Within the RPA on the spins' coupling (on r2SCAN+U's orbitals), RbFeSi2O6 (C2/c, no. 15) is found to have a FM stabilisation energy in the random-phase approximation (RPA) of -18 meV per magnetic atom.